Crystal  Functional  Remark  Result
one Re atom on free-standing graphene with a divacancy whose 4 rim atoms are replaced by N  r²SCAN+rVV10  this method missed its lab check  energy relative to bulk Re at its deepest site 0.80 eV; transition-state energy of through-layer migration, bulk rhenium as reference 0.85 eV; most favourable site energy, adatom on the perfect sheet taken as zero -7.00 eV; E_TS for penetration vs. adatom on the pristine sheet -6.95 eV
one Re atom on free-standing monolayer h-BN with a four-atom hole (one B and its three neighbours)  r²SCAN+rVV10  this method missed its lab check  energy relative to bulk Re at its deepest site 4.16 eV; most favourable site energy, adatom on the perfect sheet taken as zero -3.58 eV